First-principles data

4H-SiC(0001̄) with one H on each top C atom, after adsorbing 24.4 O per nm², lateral cell area of 0.98 nm²
functional: r²SCAN+rVV10
remark: a rebuilt layer, which a real surface needn't reach; from a provisional projection; on the hexagonally stacked one of this polytype's two terraces
average O-Si ICOHP for added O bonded to 2 Si (at least one of them more than 0.6 Å above the O): -8.76 eV
mean ICOBI per O–Si bond for added O coordinated to 2 Si and lying more than 0.6 Å below at least one of them: 0.76

α-cristobalite SiO2(101) with 4.9 single silanols per nm², band of the symmetric Mo-Cl stretch of Cl bonded to Mo (one mode per cell) at the reacting site after the step O-MoCl4* + N2H4 → O-MoCl3(NHNH2)* + HCl (earlier: MoCl5 binds at O-H and loses Cl as HCl), 1.6 nm² cell
functional: DFT (PBEsol)
remark: the product may have lower forms
mean bond distance of the stretching bonds: 2.262 Å